Calculated properties

Task: estimate the r2SCAN meta-GGA result for CrMo$_2$N$_3$ in P$\bar{3}$m1.
Answer: average DOS within approximately ±0.4 eV of the Fermi level 0.604 states/eV per atom

Task: estimate the DFT-LDA result for HfZrGe$_2$Se$_8$ in Pmm2 (at 7.5 GPa).
Answer: average DOS within approximately ±0.4 eV of the Fermi level 0.396 states/eV per atom

Task: estimate the DFT (PBE) result for W$_4$Mo$_3$N$_7$ in P3m1.
Answer: average DOS within approximately ±0.4 eV of the Fermi level 0.550 states/eV per atom

Q: What does DFT-LDA give for SnTe$_2$ in Pa$\bar{3}$?
A: The average DOS within approximately ±0.4 eV of the Fermi level is 0.450 states/eV per atom.